•Si≡O_3 centre near the Si(001)/SiO2 interface (model 4), 3.8 Å into the amorphous SiO2 from interface 1, total charge +1, reaction: Si-H + H on an anion → bare Si + H2 / HISS (remark: one path at one site in one model; the bonds that change differ from those named; the same calculation in HSE06 missed its lab check) / saddle-point energy measured from the separated neutral dangling bond, H2 in vacuum and a hole at the valence band maximum of silicon: -0.59 eV / product-state energy referenced to the neutral dangling bond alone, gaseous H2 and a hole at the valence band edge of Si: -1.48 eV